Computed values

compound & system & functional & remark & 0/-1 trap level above the silicon valence band edge [eV] \\
\hline
V_N near the Si3N4/Si(001) interface & 0.3 Å into the amorphous Si3N4 from interface 1, at a site bonded to 3 Si & HISS & one site in one model; the carrier is trapped on other atoms nearby; the defect moves or rebonds away from this site; not converged with the cell's size; the same calculation in HSE06 missed its lab check & 0.71 \\